Computed values

| Compound | Case | Method | Remark | Result |
|---|---|---|---|---|
| freestanding (011)-oriented HfO2 thin film 8 cation layers thick, cut from the ferroelectric orthorhombic Pca2_1 phase | c as the polar axis, biaxial strain of +1.5%, OH⁻/H⁺ adsorbed on the positive/negative polar surfaces, 1 each per 38 Å² | one-shot HSE06 on r²SCAN+rVV10 orbitals and geometries | this method missed its lab check; sensitive to the arrangement of H; the k-mesh can miss a band edge | IP (bulk VBM, P⁺ surface) 8.30 eV; ionisation potential from the bulk valence band maximum at the negatively polarised face 6.73 eV |
| freestanding Hf0.5Zr0.5O2 membrane with (-101) faces and 10 cation layers, derived from the monoclinic P21/c polymorph | bare, with alternating planes of hafnium and zirconium | one-shot HSE06 on r²SCAN+rVV10 orbitals and geometries | this method missed its lab check; the k-mesh can miss a band edge | bulk-referenced ionization potential (average of the two surfaces) 7.62 eV |
| a free-standing (100) film of 6 cation layers cut from polar orthorhombic (Pca21) ZrO2 | polar axis c, with 1 NH3 taken up on each face per 26 Å² cell | HSE06 on r²SCAN+rVV10 geometries | this method missed its lab check; sensitive to the arrangement of H; the k-mesh can miss a band edge | bulk-referenced ionization potential (average of the two surfaces) 7.43 eV |